Calculated properties

According to PBEsol, MgScZnPt (P4mm) has an elastic stiffness coefficient c$_{33}$ of 101.8 GPa, an elastic stiffness coefficient c$_{44}$ of 62.36 GPa, an isotropically averaged Drude plasma energy of 5.567 eV, a basal-plane Drude plasma energy ħω_p of 5.560 eV, an ω$_{p}$ ∥ c of 5.582 eV and a bulk resistivity × MFP, directional mean of 10.53 10⁻¹⁶ Ω m².